MoMnSr2O6 in Fm-3m, at a pressure of 2 GPa by DFT (PBEsol) => net moment 0.1 μB per atom
Ni9PtFe2 in P4/mmm by DFT (PBEsol) => net moment 0.9 μB per atom